First-principles data

## HfCuGe in Pnma, (210) face
DFT-r2SCAN results
remark: on (210), O next to Hf, H to Cu and Hf
adsorption energy ΔE$_{ads}$ of H$_2$O dissociated into neighboring fragments, calculated with r2SCAN: -2.34 eV